Computed values

MgZn2O3 [R3m]; r2SCAN; total magnetic moment per atom: 0.00 μ_B/atom